Simulation summary

tetragonal SrCuIn3 (space group I4mm, No. 107), (100) face, 9.0 Å thick film by r²SCAN+SOC (remark: doubtful: it includes the strain energy of another functional's geometry) -> surface energy 0.77 J/m2